First-principles data

Sr₄Co₃C₅ in P1̄, #2 by r2SCAN -> atomic volume 18.0 Å³/atom
SrTaRh₂ in P4/mmm, #123 by r2SCAN -> atomic volume 19.5 Å³/atom
Na₄Pt₃RhO₈ in C2/m, #12 by r2SCAN -> atomic volume 12.1 Å³/atom
RbK₂AlAs₂ in Ibam, #72 by r²SCAN+rVV10 -> atomic volume 32.0 Å³/atom
Sr3MgZn2 in P4/mmm by r2SCAN -> atomic volume 31.7 Å³/atom
Cs₂Na₂NpSe₄ in C2/m, #12 by r²SCAN+rVV10 -> atomic volume 31.7 Å³/atom
Na2CeCdO4 in P2/m by r2SCAN -> atomic volume 13.8 Å³/atom
Mg₆Ni₂Rh in Immm, #71 by r2SCAN -> atomic volume 16.9 Å³/atom
BaIrIn in C2/m, #12 by r2SCAN -> atomic volume 29.0 Å³/atom
Ti8VSi2 in C2/m by r2SCAN -> atomic volume 16.2 Å³/atom
YAuO in P4/nmm by r2SCAN -> atomic volume 17.8 Å³/atom
PdAuSn4 in P21/c by r2SCAN -> atomic volume 23.7 Å³/atom